* GeC (germanium carbide) (R-3m, #166): revPBE computed band gap 0.5 eV
* ordered Si0.125Ge0.875 (P-43m, #215): PBE+D2 computed band gap 0.2 eV
* Ba2HgGa2O6 (R-3m): PBE+D3 computed band gap 0.7 eV
* Ca3LaGe8 (P-4m2): revTPSS computed band gap 0.0 eV